Relaxed structures from a DFT study of an adatom of Ca on free-standing monolayer 2H-WS2

They can include metastable forms and reference structures, such as a clean host or a free molecule. Learned potentials proposed many of the starting structures, and made any amorphous part.

A slab (CaS72W36, charge +2), relaxed in HSE06:
109
Lattice="18.9535 0 0 -9.4768 16.4142 0 0 0 19" pbc="T T F"
S 0.001 1.824 7.036
S 3.157 1.827 6.991
S 6.317 1.825 6.97
S 9.478 1.825 6.97
S 12.639 1.827 6.991
S 15.794 1.824 7.036
S -1.579 4.545 7.008
S 1.582 4.555 6.991
S 4.738 4.559 6.972
S 7.898 4.56 6.963
S 11.057 4.559 6.972
S 14.214 4.555 6.991
S -3.159 7.286 6.979
S 0.001 7.286 6.979
S 3.16 7.293 6.969
S 6.319 7.295 6.963
S 9.477 7.295 6.963
S 12.636 7.293 6.969
S -4.74 10.03 6.968
S -1.579 10.027 6.967
S 1.582 10.03 6.968
S 4.741 10.031 6.97
S 7.898 10.031 6.972
S 11.055 10.031 6.969
S -6.325 12.771 6.979
S -3.162 12.768 6.968
S 0.004 12.768 6.968
S 3.167 12.771 6.979
S 6.322 12.767 6.991
S 9.473 12.767 6.991
S -7.909 15.509 7.008
S -4.746 15.507 6.98
S -1.579 15.504 6.968
S 1.588 15.507 6.98
S 4.751 15.509 7.009
S 7.898 15.501 7.035
W 6.32 0.002 8.531
W 9.475 0.001 8.53
W 4.748 2.739 8.538
W 7.898 2.738 8.526
W 11.048 2.739 8.538
W 3.167 5.477 8.538
W 6.321 5.473 8.525
W 9.475 5.473 8.525
W 12.629 5.477 8.537
W -4.741 8.208 8.53
W -1.579 8.207 8.533
W 1.583 8.208 8.53
W 4.741 8.205 8.526
W 7.898 8.204 8.525
W 11.054 8.205 8.526
W -6.318 10.94 8.53
W -3.159 10.942 8.525
W 0.001 10.942 8.525
W 3.16 10.94 8.53
W 6.317 10.933 8.538
W 9.478 10.933 8.538
W -4.738 13.678 8.533
W -1.579 13.679 8.525
W 1.58 13.678 8.533
W 3.164 0.003 8.554
W 12.632 0.003 8.554
W -1.579 2.748 8.587
W 1.605 2.75 8.567
W 14.19 2.75 8.566
W 0.005 5.474 8.554
W 15.79 5.474 8.554
W 7.898 13.649 8.566
W 4.739 13.673 8.554
W 11.056 13.673 8.554
W -9.466 16.408 8.587
W 6.308 16.408 8.587
S 0.043 1.848 10.137
S 3.193 1.828 10.112
S 6.329 1.824 10.09
S 9.467 1.824 10.09
S 12.603 1.828 10.112
S 15.753 1.848 10.137
S -1.579 4.591 10.125
S 1.6 4.586 10.112
S 4.752 4.567 10.093
S 7.898 4.562 10.085
S 11.044 4.567 10.093
S 14.195 4.586 10.112
S -3.162 7.31 10.097
S 0.004 7.31 10.097
S 3.165 7.304 10.09
S 6.32 7.294 10.085
S 9.475 7.294 10.085
S 12.63 7.304 10.09
S -4.736 10.032 10.087
S -1.579 10.035 10.086
S 1.578 10.032 10.087
S 4.734 10.021 10.09
S 7.898 10.016 10.093
S 11.061 10.021 10.09
S 6.306 12.735 10.112
S 9.49 12.735 10.112
S -6.306 12.755 10.097
S -3.155 12.764 10.086
S -0.003 12.764 10.086
S 3.148 12.755 10.097
S -7.87 15.486 10.125
S -4.723 15.498 10.097
S -1.579 15.5 10.087
S 1.565 15.498 10.097
S 4.712 15.486 10.125
S 7.898 15.453 10.137
Ca 17.374 0.91 12.037

A slab (CaS72W36, charge +1, net moment 1 μB), relaxed in HSE06:
109
Lattice="18.9535 0 0 -9.4768 16.4142 0 0 0 19" pbc="T T F"
S 0 1.811 6.908
S 3.16 1.823 6.884
S 6.317 1.826 6.868
S 9.477 1.824 6.861
S 12.638 1.826 6.869
S 15.795 1.824 6.884
S -1.581 4.549 6.879
S 1.582 4.548 6.879
S 4.74 4.556 6.868
S 7.898 4.559 6.861
S 11.056 4.559 6.861
S 14.214 4.557 6.868
S -3.16 7.292 6.864
S 0 7.288 6.866
S 3.16 7.292 6.864
S 6.319 7.294 6.861
S 9.477 7.294 6.861
S 12.635 7.294 6.861
S -4.742 10.031 6.864
S -1.581 10.03 6.861
S 1.581 10.03 6.861
S 4.742 10.031 6.864
S 7.9 10.03 6.868
S 11.053 10.03 6.868
S -6.328 12.769 6.879
S -3.165 12.77 6.866
S 0 12.768 6.861
S 3.166 12.77 6.866
S 6.328 12.77 6.879
S 9.477 12.766 6.884
S -7.908 15.508 6.908
S -4.746 15.509 6.879
S -1.581 15.504 6.864
S 1.582 15.504 6.864
S 4.747 15.509 6.879
S 7.908 15.508 6.908
W 3.167 0.011 8.45
W 6.322 0.003 8.428
W 9.477 0.001 8.421
W 12.632 0.003 8.429
W 15.788 0.011 8.45
W 1.594 2.736 8.449
W 4.746 2.739 8.434
W 7.901 2.737 8.422
W 11.054 2.737 8.422
W 14.208 2.74 8.434
W 17.361 2.736 8.449
W 0 5.469 8.433
W 3.164 5.473 8.428
W 6.321 5.472 8.422
W 9.477 5.471 8.42
W 12.633 5.473 8.422
W 15.79 5.473 8.428
W -1.58 8.206 8.421
W 1.58 8.206 8.421
W 4.74 8.206 8.421
W 7.898 8.203 8.422
W 11.056 8.203 8.422
W 14.214 8.206 8.421
W -3.16 10.942 8.421
W 0 10.943 8.418
W 3.16 10.942 8.421
W 6.319 10.937 8.428
W 9.477 10.934 8.434
W 12.635 10.937 8.428
W -4.74 13.679 8.433
W -1.579 13.679 8.421
W 1.58 13.679 8.421
W 4.741 13.679 8.433
W 7.904 13.666 8.449
W 11.051 13.665 8.45
W 0 -0.001 8.479
S 3.18 1.835 10.011
S 6.33 1.827 9.987
S 9.477 1.824 9.981
S 12.625 1.827 9.987
S 15.775 1.836 10.011
S 0 1.859 10.023
S -1.587 4.576 9.995
S 1.587 4.575 9.994
S 4.748 4.567 9.987
S 7.901 4.561 9.98
S 11.053 4.561 9.98
S 14.206 4.568 9.987
S -3.161 7.3 9.981
S 0 7.3 9.982
S 3.161 7.3 9.981
S 6.319 7.294 9.981
S 9.477 7.291 9.98
S 12.635 7.295 9.981
S -4.735 10.026 9.981
S -1.578 10.031 9.977
S 1.579 10.031 9.977
S 4.735 10.026 9.981
S 7.895 10.018 9.987
S 11.058 10.018 9.987
S 9.477 12.742 10.011
S -6.307 12.751 9.995
S -3.154 12.764 9.982
S 0 12.765 9.977
S 3.155 12.764 9.982
S 6.308 12.751 9.995
S -7.867 15.484 10.023
S -4.72 15.5 9.995
S -1.574 15.501 9.981
S 1.575 15.501 9.982
S 4.721 15.5 9.995
S 7.867 15.484 10.023
Ca 0 0 12.139

A slab (CaS72W36, net moment 2 μB), relaxed in HSE06:
109
Lattice="18.9535 0 0 -9.4768 16.4142 0 0 0 19" pbc="T T F"
S 0 1.819 6.92
S 3.163 1.825 6.894
S 6.32 1.825 6.883
S 9.477 1.826 6.877
S 12.635 1.825 6.883
S 15.791 1.826 6.894
S -1.583 4.554 6.891
S 1.583 4.554 6.891
S 4.741 4.56 6.883
S 7.898 4.559 6.876
S 11.056 4.56 6.877
S 14.213 4.56 6.883
S -3.159 7.294 6.878
S 0 7.292 6.881
S 3.159 7.294 6.878
S 6.319 7.294 6.877
S 9.477 7.295 6.877
S 12.634 7.294 6.877
S -4.74 10.031 6.878
S -1.581 10.031 6.876
S 1.58 10.03 6.876
S 4.739 10.031 6.878
S 7.897 10.028 6.883
S 11.055 10.028 6.883
S -6.325 12.766 6.891
S -3.162 12.768 6.882
S 0 12.768 6.876
S 3.162 12.768 6.881
S 6.324 12.766 6.891
S 9.477 12.762 6.894
S -7.902 15.505 6.92
S -4.741 15.508 6.891
S -1.58 15.503 6.878
S 1.581 15.503 6.878
S 4.742 15.508 6.891
S 7.902 15.505 6.92
W 6.324 0.001 8.44
W 9.477 0.001 8.434
W 12.63 0.001 8.44
W 4.747 2.74 8.444
W 7.901 2.738 8.435
W 11.053 2.738 8.435
W 14.208 2.741 8.444
W -3.163 5.476 8.44
W 0 5.472 8.443
W 3.163 5.476 8.439
W 6.322 5.473 8.435
W 9.477 5.471 8.433
W 12.632 5.473 8.435
W -4.74 8.207 8.434
W -1.581 8.209 8.433
W 1.58 8.208 8.433
W 4.739 8.206 8.433
W 7.898 8.203 8.435
W 11.055 8.203 8.435
W -3.159 10.941 8.434
W 0 10.943 8.431
W 3.158 10.941 8.433
W 6.315 10.936 8.439
W 9.476 10.933 8.444
W 12.637 10.936 8.44
W -4.738 13.678 8.443
W -1.578 13.679 8.434
W 1.578 13.679 8.434
W 4.738 13.678 8.443
W 0 0 8.479
W 3.174 0.013 8.456
W 15.78 0.014 8.456
W 1.6 2.742 8.456
W 17.355 2.742 8.456
W 7.902 13.659 8.456
W 11.052 13.658 8.456
S 3.179 1.835 10.015
S 6.33 1.826 9.995
S 9.477 1.825 9.991
S 12.624 1.826 9.995
S 15.775 1.835 10.015
S 0 1.864 10.015
S -1.588 4.577 10.001
S 1.588 4.576 10.001
S 4.746 4.569 9.995
S 7.9 4.561 9.991
S 11.054 4.561 9.991
S 14.207 4.569 9.996
S -3.16 7.301 9.991
S 0 7.302 9.991
S 3.16 7.301 9.991
S 6.319 7.294 9.991
S 9.476 7.292 9.991
S 12.634 7.295 9.991
S -4.734 10.027 9.992
S -1.579 10.032 9.989
S 1.578 10.031 9.988
S 4.734 10.027 9.991
S 7.893 10.019 9.995
S 11.06 10.019 9.995
S 9.476 12.743 10.015
S -6.308 12.751 10.001
S -3.153 12.763 9.991
S 0 12.766 9.989
S 3.153 12.763 9.991
S 6.307 12.751 10.001
S -7.863 15.482 10.015
S -4.72 15.501 10.002
S -1.574 15.5 9.992
S 1.574 15.5 9.992
S 4.72 15.501 10.001
S 7.863 15.482 10.015
Ca 0 0.001 12.124

A slab (CaS72W36), relaxed in HSE06:
109
Lattice="18.9535 0 0 -9.4768 16.4142 0 0 0 19" pbc="T T F"
S 0 1.801 6.849
S 3.157 1.822 6.831
S 6.316 1.828 6.82
S 9.477 1.824 6.814
S 12.637 1.828 6.82
S 15.796 1.823 6.831
S -1.581 4.543 6.833
S 1.58 4.543 6.832
S 4.741 4.555 6.82
S 7.898 4.56 6.814
S 11.055 4.56 6.814
S 14.212 4.556 6.82
S -3.16 7.291 6.817
S 0 7.287 6.82
S 3.159 7.291 6.817
S 6.318 7.295 6.814
S 9.476 7.294 6.814
S 12.635 7.295 6.814
S -4.742 10.032 6.818
S -1.581 10.03 6.816
S 1.58 10.03 6.816
S 4.742 10.032 6.818
S 7.902 10.03 6.82
S 11.051 10.03 6.82
S -6.332 12.773 6.833
S -3.166 12.771 6.821
S 0 12.768 6.817
S 3.166 12.77 6.82
S 6.332 12.773 6.833
S 9.477 12.768 6.832
S -7.917 15.513 6.849
S -4.752 15.511 6.833
S -1.583 15.504 6.818
S 1.582 15.504 6.818
S 4.751 15.511 6.833
S 7.917 15.513 6.849
W 0 0 8.437
W 3.152 0.012 8.399
W 6.321 0.005 8.38
W 9.477 0.001 8.375
W 12.633 0.005 8.38
W 15.801 0.013 8.398
W 1.587 2.723 8.398
W 4.743 2.738 8.382
W 7.901 2.738 8.375
W 11.052 2.738 8.375
W 14.21 2.738 8.382
W 17.366 2.723 8.398
W 0 5.466 8.385
W 3.165 5.471 8.379
W 6.322 5.473 8.374
W 9.477 5.471 8.372
W 12.631 5.473 8.374
W 15.788 5.471 8.38
W -1.58 8.205 8.375
W 1.579 8.205 8.375
W 4.739 8.206 8.374
W 7.898 8.202 8.374
W 11.055 8.202 8.374
W 14.214 8.206 8.374
W -3.161 10.943 8.375
W 0 10.943 8.373
W 3.16 10.943 8.375
W 6.321 10.937 8.38
W 9.476 10.937 8.382
W 12.632 10.937 8.38
W -4.743 13.68 8.386
W -1.581 13.679 8.376
W 1.58 13.679 8.375
W 4.742 13.68 8.386
W 7.912 13.677 8.399
W 11.041 13.677 8.399
S 6.326 1.83 9.938
S 9.477 1.824 9.935
S 12.627 1.83 9.938
S -1.586 4.569 9.944
S 1.585 4.569 9.944
S 4.748 4.564 9.938
S 7.9 4.561 9.932
S 11.053 4.561 9.932
S 14.205 4.564 9.938
S -3.161 7.297 9.934
S 0 7.297 9.935
S 3.16 7.297 9.934
S 6.318 7.294 9.934
S 9.476 7.291 9.932
S 12.635 7.294 9.934
S -4.738 10.028 9.934
S -1.58 10.031 9.932
S 1.579 10.031 9.932
S 4.737 10.028 9.934
S 7.898 10.02 9.938
S 11.055 10.02 9.938
S -6.313 12.756 9.945
S -3.157 12.765 9.936
S 0 12.766 9.932
S 3.157 12.765 9.935
S 6.313 12.756 9.944
S -4.727 15.503 9.945
S -1.577 15.503 9.935
S 1.577 15.503 9.934
S 4.727 15.503 9.945
S 0 1.85 9.991
S 3.176 1.834 9.968
S 15.777 1.834 9.968
S 9.476 12.745 9.968
S -7.874 15.489 9.991
S 7.875 15.489 9.991
Ca -9.476 16.412 12.186

A slab (CaS72W36, net moment 2 μB), relaxed in HSE06:
109
Lattice="18.9535 0 0 -9.4768 16.4142 0 0 0 19" pbc="T T F"
S 0.003 1.824 6.899
S 3.162 1.827 6.872
S 6.32 1.822 6.864
S 9.477 1.824 6.864
S 12.634 1.827 6.875
S 15.793 1.823 6.898
S -1.58 4.555 6.886
S 1.584 4.56 6.872
S 4.741 4.56 6.866
S 7.897 4.56 6.861
S 11.054 4.559 6.865
S 14.212 4.561 6.873
S -3.159 7.29 6.871
S 0.001 7.291 6.872
S 3.159 7.297 6.865
S 6.318 7.294 6.861
S 9.477 7.295 6.861
S 12.635 7.296 6.865
S -4.737 10.031 6.865
S -1.579 10.03 6.866
S 1.58 10.031 6.865
S 4.739 10.03 6.865
S 7.897 10.029 6.865
S 11.056 10.029 6.865
S -6.321 12.768 6.87
S -3.16 12.767 6.865
S 0.002 12.767 6.865
S 3.162 12.769 6.871
S 6.319 12.762 6.875
S 9.478 12.762 6.873
S -7.901 15.504 6.885
S -4.74 15.504 6.871
S -1.579 15.502 6.864
S 1.583 15.504 6.871
S 4.744 15.505 6.884
S 7.897 15.501 6.897
W 3.163 0.005 8.433
W 6.321 0 8.422
W 9.475 0.001 8.422
W 12.634 0.002 8.433
W -1.58 2.744 8.449
W 1.602 2.748 8.433
W 4.746 2.737 8.424
W 7.898 2.737 8.419
W 11.049 2.738 8.424
W 14.197 2.749 8.434
W 0.008 5.472 8.433
W 3.164 5.476 8.424
W 6.321 5.473 8.419
W 9.474 5.472 8.419
W 12.63 5.475 8.425
W 15.788 5.473 8.434
W -4.739 8.209 8.422
W -1.58 8.208 8.425
W 1.581 8.209 8.422
W 4.74 8.206 8.42
W 7.897 8.204 8.419
W 11.055 8.206 8.419
W -6.317 10.941 8.422
W -3.158 10.943 8.421
W 0 10.943 8.421
W 3.159 10.941 8.422
W 6.317 10.934 8.424
W 9.477 10.935 8.424
W -4.737 13.677 8.424
W -1.579 13.678 8.42
W 1.579 13.678 8.424
W 4.739 13.676 8.433
W 7.9 13.657 8.433
W 11.056 13.673 8.433
W -9.47 16.408 8.449
W 6.31 16.408 8.449
S 0.026 1.837 9.994
S 3.179 1.83 9.988
S 6.325 1.823 9.978
S 9.472 1.824 9.978
S 12.616 1.83 9.987
S 15.772 1.834 9.996
S -1.58 4.579 9.996
S 1.595 4.573 9.989
S 4.747 4.564 9.978
S 7.897 4.561 9.975
S 11.048 4.563 9.978
S 14.201 4.575 9.989
S -3.162 7.302 9.982
S 0.004 7.302 9.981
S 3.162 7.301 9.978
S 6.319 7.293 9.976
S 9.476 7.294 9.975
S 12.632 7.301 9.978
S -4.736 10.032 9.977
S -1.579 10.034 9.977
S 1.579 10.031 9.978
S 4.737 10.025 9.978
S 7.897 10.022 9.979
S 11.058 10.024 9.978
S 6.313 12.746 9.986
S 9.484 12.746 9.987
S -6.313 12.761 9.981
S -3.156 12.765 9.977
S -0.001 12.766 9.978
S 3.154 12.761 9.981
S -7.88 15.492 9.996
S -4.73 15.501 9.98
S -1.579 15.501 9.977
S 1.572 15.5 9.981
S 4.723 15.493 9.998
S 7.897 15.476 9.998
Ca 17.381 0.922 12.139

A slab (CaS72W36, charge -1, net moment 1 μB), relaxed in r2SCAN+rVV10:
109
Lattice="19.0199 0 0 -9.5099 16.4717 0 0 0 19" pbc="T T F"
S 0 1.826 6.948
S 3.176 1.833 6.914
S 6.341 1.833 6.914
S 9.51 1.83 6.904
S 12.679 1.833 6.914
S 15.843 1.834 6.914
S -1.587 4.57 6.921
S 1.586 4.57 6.922
S 4.758 4.574 6.914
S 7.925 4.575 6.907
S 11.094 4.575 6.907
S 14.261 4.574 6.914
S -3.171 7.32 6.909
S 0 7.318 6.908
S 3.171 7.32 6.909
S 6.34 7.32 6.904
S 9.51 7.319 6.907
S 12.679 7.32 6.904
S -4.755 10.064 6.909
S -1.586 10.065 6.907
S 1.586 10.065 6.907
S 4.755 10.064 6.91
S 7.927 10.062 6.914
S 11.092 10.062 6.914
S -6.345 12.811 6.921
S -3.172 12.812 6.908
S 0 12.811 6.907
S 3.172 12.812 6.908
S 6.344 12.811 6.921
S 9.51 12.802 6.914
S -7.929 15.558 6.948
S -4.759 15.559 6.921
S -1.585 15.556 6.909
S 1.584 15.557 6.91
S 4.758 15.559 6.921
S 7.928 15.558 6.95
W 0.002 0.001 8.509
W 3.185 0.027 8.485
W 6.346 0.002 8.472
W 9.509 0.005 8.467
W 12.674 0.002 8.472
W 15.831 0.028 8.485
W 1.616 2.744 8.485
W 4.755 2.745 8.477
W 7.933 2.744 8.468
W 11.086 2.745 8.468
W 14.264 2.744 8.477
W 17.403 2.745 8.485
W -0.001 5.498 8.476
W 3.175 5.495 8.472
W 6.344 5.497 8.468
W 9.51 5.49 8.466
W 12.675 5.497 8.468
W 15.845 5.495 8.472
W -1.581 8.234 8.467
W 1.581 8.234 8.467
W 4.76 8.232 8.467
W 7.921 8.227 8.468
W 11.099 8.227 8.468
W 14.259 8.232 8.466
W -3.169 10.984 8.466
W 0 10.981 8.465
W 3.168 10.984 8.467
W 6.339 10.974 8.472
W 9.509 10.98 8.477
W 12.682 10.974 8.472
W -4.749 13.721 8.475
W -1.588 13.723 8.467
W 1.587 13.722 8.467
W 4.749 13.722 8.476
W 7.94 13.695 8.485
W 11.08 13.697 8.485
S 6.35 1.833 10.03
S 9.51 1.829 10.03
S 12.669 1.834 10.03
S -0.001 1.873 10.046
S -1.592 4.59 10.034
S 1.591 4.589 10.034
S 4.764 4.582 10.03
S 7.927 4.576 10.026
S 11.092 4.576 10.026
S 14.256 4.582 10.03
S -3.172 7.326 10.027
S 0 7.327 10.03
S 3.171 7.326 10.027
S 6.34 7.32 10.03
S 9.51 7.317 10.026
S 12.68 7.32 10.03
S -4.751 10.061 10.026
S -1.584 10.066 10.024
S 1.584 10.066 10.024
S 4.751 10.061 10.026
S 7.923 10.054 10.03
S 11.097 10.054 10.03
S -6.33 12.798 10.034
S -3.165 12.807 10.03
S 0 12.809 10.024
S 3.164 12.807 10.03
S 6.33 12.798 10.034
S -7.888 15.534 10.045
S 7.888 15.535 10.044
S -4.74 15.554 10.034
S -1.58 15.554 10.027
S 1.579 15.554 10.026
S 4.739 15.554 10.034
S 3.192 1.842 10.057
S 15.828 1.842 10.057
S 9.51 12.785 10.057
Ca 19.019 -0.002 12.096

A slab (CaS72W36, charge -1, net moment 1 μB), relaxed in r2SCAN+rVV10:
109
Lattice="19.0199 0 0 -9.5099 16.4717 0 0 0 19" pbc="T T F"
S 3.177 1.831 6.926
S 6.342 1.83 6.918
S 9.509 1.829 6.918
S 12.675 1.832 6.925
S -1.584 4.575 6.936
S 1.59 4.58 6.926
S 4.758 4.577 6.917
S 7.926 4.576 6.914
S 11.094 4.577 6.917
S 14.262 4.58 6.925
S -3.169 7.318 6.926
S 0.001 7.319 6.926
S 3.171 7.322 6.918
S 6.341 7.321 6.914
S 9.511 7.321 6.914
S 12.681 7.322 6.918
S -4.753 10.067 6.918
S -1.584 10.066 6.92
S 1.585 10.067 6.918
S 4.755 10.065 6.918
S 7.926 10.063 6.917
S 11.097 10.065 6.918
S -6.341 12.812 6.926
S -3.169 12.812 6.92
S 0.001 12.812 6.92
S 3.173 12.813 6.926
S 6.339 12.805 6.925
S 9.513 12.806 6.925
S -7.925 15.557 6.936
S -4.756 15.558 6.926
S -1.584 15.556 6.918
S 1.588 15.558 6.926
S 4.758 15.558 6.937
S 0.003 1.831 6.954
S 15.849 1.832 6.954
S 7.927 15.554 6.954
W 3.174 0.001 8.489
W 6.346 -0.001 8.478
W 9.507 0 8.478
W 12.678 0.003 8.489
W 7.926 2.747 8.475
W -1.584 2.766 8.503
W 1.612 2.76 8.486
W 4.764 2.751 8.479
W 11.088 2.75 8.479
W 14.239 2.761 8.486
W -3.172 5.492 8.489
W 0.004 5.492 8.49
W 3.18 5.495 8.479
W 6.343 5.492 8.473
W 9.51 5.492 8.473
W 12.673 5.495 8.479
W -4.756 8.24 8.478
W -1.584 8.239 8.481
W 1.588 8.24 8.478
W 4.758 8.235 8.475
W 7.926 8.234 8.473
W 11.094 8.235 8.474
W -6.336 10.978 8.478
W -3.17 10.981 8.478
W 0.002 10.98 8.478
W 3.169 10.978 8.478
W 6.341 10.972 8.479
W 9.511 10.972 8.479
W -7.924 13.723 8.489
W -4.752 13.725 8.481
W -1.584 13.728 8.478
W 1.584 13.725 8.481
W 4.757 13.722 8.489
W 7.926 13.696 8.486
W -9.491 16.461 8.504
W 6.327 16.463 8.503
S 0.032 1.848 10.047
S 3.193 1.835 10.044
S 6.347 1.831 10.036
S 9.505 1.831 10.036
S 12.659 1.836 10.045
S 15.819 1.849 10.046
S 1.601 4.592 10.045
S 4.765 4.58 10.036
S 7.926 4.577 10.033
S 11.088 4.58 10.036
S 14.251 4.592 10.045
S -3.172 7.329 10.039
S 0.004 7.329 10.039
S 3.175 7.325 10.036
S 6.343 7.32 10.033
S 9.509 7.32 10.033
S 12.677 7.326 10.035
S -4.753 10.067 10.037
S -1.584 10.069 10.037
S 1.585 10.067 10.038
S 4.754 10.06 10.036
S 7.926 10.056 10.036
S 11.098 10.06 10.035
S -6.334 12.805 10.039
S -3.166 12.81 10.037
S -0.001 12.81 10.037
S 3.166 12.805 10.039
S 6.335 12.79 10.045
S 9.517 12.79 10.045
S 7.927 15.52 10.046
S -4.745 15.555 10.039
S -1.584 15.556 10.037
S 1.578 15.556 10.039
S -1.584 4.598 10.058
S -7.905 15.545 10.058
S 4.738 15.546 10.056
Ca 17.432 0.914 12.086

A slab (CaS72W36, charge -1, net moment 3 μB), relaxed in r2SCAN+rVV10:
109
Lattice="19.0199 0 0 -9.5099 16.4717 0 0 0 19" pbc="T T F"
S 3.177 1.833 6.926
S 6.342 1.832 6.918
S 9.511 1.831 6.912
S 12.678 1.833 6.918
S 15.845 1.835 6.925
S -1.588 4.574 6.924
S 1.588 4.572 6.927
S 4.759 4.575 6.918
S 7.926 4.575 6.914
S 11.095 4.575 6.913
S 14.262 4.575 6.92
S -3.171 7.321 6.914
S 0.001 7.319 6.915
S 3.172 7.32 6.914
S 6.342 7.32 6.912
S 9.511 7.319 6.913
S 12.68 7.32 6.912
S -4.754 10.064 6.914
S -1.585 10.065 6.912
S 1.586 10.065 6.911
S 4.756 10.065 6.915
S 7.927 10.062 6.918
S 11.094 10.063 6.92
S -6.342 12.809 6.924
S -3.171 12.812 6.915
S 0.001 12.812 6.911
S 3.173 12.812 6.915
S 6.343 12.809 6.924
S 9.513 12.804 6.925
S -4.756 15.56 6.927
S -1.584 15.557 6.914
S 1.585 15.557 6.916
S 4.755 15.559 6.924
S 0 1.828 6.951
S -7.926 15.556 6.951
S 7.929 15.558 6.957
W 0.009 0.005 8.511
W 3.184 0.017 8.491
W 6.35 0.003 8.477
W 9.509 0.003 8.472
W 12.676 0.003 8.477
W 15.826 0.02 8.49
W 1.608 2.748 8.491
W 4.764 2.75 8.482
W 7.93 2.744 8.474
W 11.092 2.747 8.474
W 14.258 2.746 8.482
W 17.413 2.754 8.491
W -3.173 5.497 8.477
W -0.003 5.496 8.479
W 3.179 5.496 8.477
W 6.342 5.494 8.473
W 9.512 5.491 8.472
W 12.675 5.495 8.473
W -1.584 8.235 8.471
W 1.586 8.236 8.471
W 4.758 8.232 8.472
W 7.925 8.231 8.473
W 11.097 8.228 8.473
W 14.264 8.234 8.472
W -6.335 10.975 8.477
W -3.17 10.982 8.471
W 0.002 10.982 8.469
W 3.168 10.982 8.471
W 6.341 10.975 8.477
W 9.508 10.973 8.482
W -4.751 13.72 8.48
W -1.584 13.725 8.472
W 1.585 13.722 8.472
W 4.753 13.724 8.48
W 7.931 13.694 8.49
W 11.093 13.702 8.491
S 6.351 1.833 10.036
S 9.511 1.83 10.033
S 12.669 1.833 10.037
S -0.001 1.874 10.047
S -1.592 4.593 10.04
S 1.592 4.592 10.038
S 4.764 4.583 10.036
S 7.928 4.577 10.031
S 11.093 4.577 10.032
S 14.258 4.583 10.034
S -3.171 7.327 10.032
S 0.001 7.327 10.032
S 3.172 7.326 10.032
S 6.341 7.32 10.033
S 9.511 7.317 10.032
S 12.681 7.32 10.033
S -4.749 10.061 10.032
S -1.583 10.066 10.028
S 1.584 10.066 10.029
S 4.751 10.062 10.03
S 7.923 10.054 10.036
S 11.098 10.055 10.034
S -6.327 12.795 10.041
S -3.163 12.808 10.033
S 0.001 12.809 10.029
S 3.166 12.808 10.032
S 6.329 12.796 10.04
S -7.887 15.533 10.047
S 7.89 15.536 10.043
S -4.737 15.554 10.038
S -1.579 15.554 10.032
S 1.58 15.554 10.031
S 4.737 15.554 10.041
S 3.191 1.842 10.055
S 15.832 1.842 10.054
S 9.512 12.788 10.054
Ca 9.506 16.467 12.089

A slab (CaS72W36, charge -1, net moment 1 μB), relaxed in r2SCAN+rVV10:
109
Lattice="19.0199 0 0 -9.5099 16.4717 0 0 0 19" pbc="T T F"
S -0.001 1.825 6.947
S 3.176 1.833 6.913
S 6.341 1.833 6.913
S 9.51 1.83 6.904
S 12.678 1.833 6.914
S 15.843 1.834 6.913
S -1.587 4.57 6.921
S 1.586 4.569 6.922
S 4.759 4.574 6.913
S 7.925 4.575 6.908
S 11.094 4.575 6.907
S 14.261 4.574 6.914
S -3.171 7.32 6.909
S 0 7.318 6.907
S 3.171 7.32 6.909
S 6.34 7.32 6.904
S 9.51 7.319 6.907
S 12.679 7.32 6.904
S -4.755 10.064 6.909
S -1.586 10.065 6.907
S 1.585 10.065 6.907
S 4.755 10.064 6.91
S 7.927 10.062 6.914
S 11.092 10.062 6.914
S -6.345 12.811 6.921
S -3.172 12.812 6.908
S 0 12.811 6.907
S 3.172 12.812 6.908
S 6.344 12.811 6.921
S 9.51 12.802 6.913
S -7.929 15.557 6.947
S -4.759 15.56 6.922
S -1.585 15.557 6.909
S 1.584 15.557 6.91
S 4.757 15.559 6.921
S 7.928 15.558 6.951
W 0.003 0.002 8.509
W 3.184 0.027 8.485
W 6.347 0.002 8.472
W 9.509 0.006 8.467
W 12.674 0.002 8.472
W 15.83 0.028 8.485
W 1.616 2.743 8.485
W 4.755 2.745 8.477
W 7.933 2.744 8.468
W 11.086 2.745 8.468
W 14.264 2.744 8.477
W 17.403 2.746 8.485
W -3.174 5.495 8.472
W -0.002 5.498 8.475
W 3.176 5.495 8.472
W 6.344 5.497 8.468
W 9.51 5.49 8.466
W 12.674 5.498 8.468
W -1.581 8.233 8.467
W 1.581 8.234 8.467
W 4.76 8.231 8.467
W 7.921 8.227 8.468
W 11.099 8.226 8.468
W 14.26 8.232 8.467
W -6.337 10.974 8.472
W -3.17 10.985 8.467
W 0 10.981 8.465
W 3.167 10.985 8.467
W 6.339 10.974 8.472
W 9.509 10.98 8.477
W -4.749 13.72 8.476
W -1.588 13.723 8.467
W 1.587 13.722 8.467
W 4.748 13.722 8.476
W 7.94 13.694 8.485
W 11.08 13.697 8.485
S 6.35 1.834 10.03
S 9.51 1.829 10.03
S 12.669 1.834 10.03
S -0.001 1.873 10.046
S -1.591 4.589 10.034
S 1.59 4.589 10.033
S 4.764 4.582 10.03
S 7.927 4.576 10.026
S 11.092 4.576 10.027
S 14.256 4.582 10.029
S -3.172 7.326 10.027
S 0 7.327 10.03
S 3.171 7.325 10.027
S 6.34 7.32 10.03
S 9.51 7.317 10.027
S 12.68 7.32 10.03
S -4.751 10.061 10.027
S -1.584 10.066 10.024
S 1.584 10.066 10.024
S 4.75 10.061 10.026
S 7.923 10.054 10.03
S 11.097 10.054 10.029
S -6.33 12.798 10.034
S -3.165 12.807 10.03
S -0.001 12.809 10.024
S 3.164 12.807 10.03
S 6.33 12.798 10.035
S -7.888 15.533 10.045
S 7.888 15.534 10.043
S -4.74 15.554 10.033
S -1.58 15.554 10.027
S 1.579 15.554 10.026
S 4.739 15.554 10.035
S 3.191 1.842 10.057
S 15.828 1.843 10.057
S 9.51 12.785 10.057
Ca -0.001 -0.001 12.096
